Calculated properties

CuPd in Pm-3m (stretched along [111], otherwise unconstrained) was studied in r²SCAN (remark: past the first instability in r2SCAN), where its transverse strain perpendicular to the loading direction and to [1-10] at 25% tensile strain equals -6.0 %.
Sr on Zn's site in wurtzite ZnO in P63mc (neutral) was studied in r2SCAN + T-matrix (remark: not checked against measurements), where its ν_res, lowest resonant scattering frequency of phonons, sharp or broad, from phase shifts equals 1.8 THz.